Computed values

Compound	Case	Functional	Remark	Result
an antiparallel bilayer of WGe2N4 in AbBcBbA CbBaBbC stacking	sites lettered from the bottom, anions in capitals	r²SCAN+rVV10	-	vdW gap d_vdW (atomic plane to atomic plane) 2.949 Å; rigid-layer shear mode frequency 9.7 1/cm; rigid-layer breathing mode frequency 24.6 1/cm
bilayer of boron phosphide on MoSSe (Se-Mo-S from the bottom) in AbA Bc stacking	stacking listed bottom to top, anions in uppercase, layers strained to a common in-plane lattice constant	optB86b-vdW	not checked against measurements; sensitive to the choice of valence shells	vdW gap d_vdW (atomic plane to atomic plane) 3.267 Å
AbA BcB-stacked Janus bilayer MoSSe (S-Mo-Se/Se-Mo-S)	under a normal load of 4 GPa, stacking sequence read from the bottom, uppercase = anion	r²SCAN+rVV10	not checked against measurements	vdW gap d_vdW (atomic plane to atomic plane) 2.946 Å; out-of-plane potential difference (top minus bottom, in vacuum) -76.2 mV; rigid-layer shear mode frequency 27.8 1/cm; rigid-layer breathing mode frequency 49.9 1/cm; energy separation of the two uppermost valence bands at the K point 93 meV; ⟨φ⟩_top − ⟨φ⟩_bottom (layer averages of the electrostatic potential at the atoms) -71.4 mV
antiparallel stack of one upper CdCl₂ layer and one lower GaSe layer with the AbbA BaC stacking pattern	stacking listed bottom to top, anions in uppercase, layers strained to a common in-plane lattice constant	LDA	not checked against measurements	vdW gap d_vdW (atomic plane to atomic plane) 3.018 Å; out-of-plane potential difference (top minus bottom, in vacuum) 50.7 mV; rigid-layer shear mode frequency 14.6 1/cm; rigid-layer breathing mode frequency 29.2 1/cm
an antiparallel bilayer of Sb2Te3 in AbCaB CbAcB stacking	sites lettered from the bottom, anions in capitals	LDA	not checked against measurements	vdW gap d_vdW (atomic plane to atomic plane) 2.732 Å; out-of-plane potential difference (top minus bottom, in vacuum) 61.6 mV; rigid-layer shear mode frequency 15.4 1/cm; rigid-layer breathing mode frequency 25.4 1/cm; ⟨φ⟩_top − ⟨φ⟩_bottom (layer averages of the electrostatic potential at the atoms) 59.0 mV
a bilayer of PtSSe (Se-Pt-S from the bottom) on PtSSe (S-Pt-Se from the bottom) in AbC AcB stacking	sites lettered from the bottom, anions in capitals	optB86b-vdW	not checked against measurements; sensitive to the choice of valence shells	vdW gap d_vdW (atomic plane to atomic plane) 2.941 Å
antiparallel bilayer of H-WTe2 on HfS2 in AbC AcA stacking	stacking listed bottom to top, anions in uppercase, layers strained to a common in-plane lattice constant	LDA	not checked against measurements; rough, as the gap is nearly or fully closed	vdW gap d_vdW (atomic plane to atomic plane) 3.006 Å; out-of-plane potential difference (top minus bottom, in vacuum) 490.3 mV; rigid-layer shear mode frequency 18.2 1/cm; rigid-layer breathing mode frequency 31.9 1/cm
bilayer of GaSe-type GaInS2 (S-Ga-In-S from the bottom) on GaSe-type GaInS2 (S-In-Ga-S from the bottom) in AbbA BaaB stacking	registry given bottom first, anions in caps	rev-vdW-DF2	not checked against measurements	vdW gap d_vdW (atomic plane to atomic plane) 3.110 Å; rigid-layer shear mode frequency 14.6 1/cm; rigid-layer breathing mode frequency 28.6 1/cm
bilayer of GaSe-type Ga2SeTe (Se-Ga-Ga-Te from the bottom) on SnSe2 in AbC AbbA stacking	stacking listed bottom to top, anions in uppercase, layers strained to a common in-plane lattice constant	optB86b-vdW	not checked against measurements; rough, as the gap is nearly or fully closed; sensitive to the choice of valence shells	vdW gap d_vdW (atomic plane to atomic plane) 3.003 Å
bilayer of H-MoSeTe (Se-Mo-Te from the bottom) in AbA BaB stacking	registry given bottom first, anions in caps	optB86b-vdW	not checked against measurements; sensitive to the choice of valence shells	vdW gap d_vdW (atomic plane to atomic plane) 3.280 Å